First-principles data

beta-gallium oxide (space group No. 12), gallium-site vacancy complexed with a fluorine dopant on an oxygen site, charge -1, spin 1/2, on the Ga site with 4 O at a mean 1.84 Å and the O site with 3 Ga at a mean 1.91 Å, about Cs symmetry, nucleus: Ga with 4 O at 1.83 to 1.87 Å, 3.23 Å from the atom with the most spin, mean of 2 alike by HSE06 (remark: the isotropic part lacks core polarization) -> A_iso(⁶⁹Ga) -2.98 MHz, dipolar hyperfine coupling T(⁶⁹Ga) (A∥ = A_iso + 2T) 0.42 MHz
aqueous Si–N bond cleavage in SiF3-NHSiH3 (Si3N4 cluster model) by H2O with the assistance of NH3, 3 additional explicit water molecules, 1 M etchant, associative mechanism by PBE0-D3(BJ)/SMD//B3LYP-D4 (remark: this method missed its lab check; no saddle was found, so a constrained structure stands in for it) -> G(TS1) − G(separated reactants) for Si–O formation at 25 °C 28.3 kJ mol⁻¹
methylated amorphous SiO2 with 2.8 × 10¹⁴ Si-CH3/cm² and 1.4 × 10¹⁴ OH/cm² (SiOCH model), reaction HexSH → C6H13S* + H* (by S-H scission, opening one of the surface's Si-O bonds; HexSH = hexanethiol), in-plane cell area 1.45 nm² by optB88-vdW//r2SCAN+rVV10 (remark: r2SCAN+rVV10 missed its lab check on barriers; one patch of a glass that a learned potential made; the slab may have a lower form) -> reaction barrier from the adsorbed state 1.87 eV, ETS relative to the separated reactants 0.74 eV
β-Si3N4(0001) surface with OH and NH densities of 6.0 and 6.0 nm⁻², respectively, reaction O-H* + MoO2(acac)2 → O-MoO2(acac)* + Hacac (MoO2(acac)2 = bis(acetylacetonato)dioxomolybdenum), 1.50 nm² surface unit cell, gas-phase pressure of 10 Pa by transition-state theory on r2SCAN+rVV10 (remark: this method missed its lab check on sticking probabilities; the slab has a lower form) -> Ea(from adsorbed state, 250 °C) in the Arrhenius rate law 0.68 eV, log10(A / s⁻¹) for the reaction from the adsorbed state at 250 °C 12.5, log10 of the rate constant from the adsorbed state in s⁻¹ at 250 °C 5.9, lg(k_rev/s⁻¹), T = 250 °C 9.3, log10 of the probability of reaction per gas-surface collision at 250 °C -1.1